Q: What does r²SCAN give for Be1 Ge2 Mg1 Sb4 (I-4)?
A: The directional harmonic mean hole mass ⟨1/m_h*⟩⁻¹ is 0.131 m0.

Task: estimate the PBEsol result for Cu1 Ga1 S1 Se1 (Cc).
Answer: directional harmonic mean hole mass ⟨1/m_h*⟩⁻¹ 0.228 m0, Hill shear modulus 34.37 GPa, E_VRH 90.02 GPa, highest phonon frequency at q = 0 for the cell used in the calculation 336.8 1/cm, enthalpy of mixing ΔH_mix from the I-42d end members CuGaSe2 and CuGaS2 4.049 meV/atom and polycrystalline Poisson's ratio ν (Hill average) 0.310

Q: What does GLLB-SC give for S2 Sn1 Sr1 (Cm)?
A: The directional harmonic mean hole mass ⟨1/m_h*⟩⁻¹ is 0.173 m0.

Q: What does EV93 give for ordered In0.2Al0.8P (I-4m2)?
A: The directional harmonic mean hole mass ⟨1/m_h*⟩⁻¹ is 0.393 m0.

Task: estimate the r2SCAN+SOC result for Cd1 N2 Zr1 (R-3m) (remark: doubtful).
Answer: directional harmonic mean hole mass ⟨1/m_h*⟩⁻¹ 0.616 m0

Q: What does HSE06 give for ordered GaP0.6Sb0.4 (R3m) (remark: doubtful: the gap is so narrow that the bands may be inverted)?
A: The directional harmonic mean hole mass ⟨1/m_h*⟩⁻¹ is 0.172 m0.

Q: What does r2SCAN+D3(BJ) give for ordered In0.5Ga0.5P0.25Sb0.75 (Cm)?
A: The directional harmonic mean hole mass ⟨1/m_h*⟩⁻¹ is 0.070 m0.

Q: What does EV93 give for Hf3TiRh4P4 (P-43m)?
A: The directional harmonic mean hole mass ⟨1/m_h*⟩⁻¹ is 0.368 m0.

Q: What does WC give for Be3 Cd3 Se2 Te4 (P3m1) (remark: doubtful: the gap is so narrow that the bands may be inverted)?
A: The directional harmonic mean hole mass ⟨1/m_h*⟩⁻¹ is 0.187 m0.

Task: estimate the r2SCAN+D3(BJ)-ATM result for Sr2ScIn3O8 (Cm) (remark: doubtful).
Answer: directional harmonic mean hole mass ⟨1/m_h*⟩⁻¹ 3.107 m0

Q: What does rev-vdW-DF2 give for Ba1 S1 Se1 (Cmcm)?
A: The directional harmonic mean hole mass ⟨1/m_h*⟩⁻¹ is 0.576 m0.

Task: estimate the PBEsol result for ordered AlP0.6As0.4 (Imm2).
Answer: directional harmonic mean hole mass ⟨1/m_h*⟩⁻¹ 0.408 m0, Hill shear modulus 43.20 GPa, E_VRH 110.0 GPa, polycrystalline Poisson's ratio ν (Hill average) 0.273 and empirical-model Hv 6.523 GPa